tetragonal Na8PdBi7Sb2 in No. 123 was studied in r2SCAN+rVV10, where its energy of formation equals -0.4 eV per atom. orthorhombic LaAsS in No. 62 was studied in r2SCAN+rVV10, where its net moment equals 0.0 μB per atom. RbBiCl2F2 in Cmcm (start: r²SCAN) was studied in GW (G0W0@r2SCAN), where its theoretical band gap equals 6.3 eV. tetragonal Ba4Sb2O in No. 107 was studied in HSE06, where its theoretical band gap equals 1.2 eV. rhombohedral InSeBr (indium selenide bromide) in No. 160 was studied in HSE06+D3, where its volume equals 27 Å³ per atom. Within AMSET (r2SCAN's bands fitted to HSE06's, with spin-orbit coupling), trigonal BaMgCdAs2 in No. 156 (temperature: 300, bands: hse06, carriers: electrons, doping: 19) is found to have a Seebeck coefficient with 10¹⁹ electrons per cm³ at 300 K by AMSET of -78 μV/K, a peak power factor with electrons at 300 K by AMSET of 5.9 μW/(cm K²) and a peak figure of merit with electrons at 300 K for an assumed lattice of 0.15. Within r2SCAN+rVV10, monoclinic Li3Ca2SbO6 in No. 12 is found to have a net moment of 0.0 μB per atom. hexagonal LaNi4Ga in No. 187 was studied in r2SCAN, for its lowest face, where its surface energy equals 1.60 J/m² and its work function equals 3.78 eV. orthorhombic AgCa2YS4 in No. 65 was studied in HSE06, where its theoretical band gap equals 3.1 eV. Within r2SCAN+rVV10, KLaTe2 in I41/amd is found to have an energy of formation of -1.7 eV per atom. Within r2SCAN, tetragonal LiSr2PdH6 in No. 123 is found to have a density of 4.34 g/cm³, an energy above competing phases of 33 meV/atom, a cohesive energy of 2.89 eV/atom and a states at Fermi level of 0.16 per eV per atom. hexagonal La2ThBe3Si3 in No. 193 was studied in PBEsol, where its mean linear thermal expansion at 300 K in the full quasi-harmonic approximation by PBEsol equals 7.6 10⁻⁶/K, its share of the other modes' expansion at 300 K that stiffening modes cancel, by PBEsol equals 0.0 % and its mismatch with 8 × 10⁻⁶/K of the mean linear thermal expansion from 300 to 1000 K by PBEsol equals 0.3 10⁻⁶/K.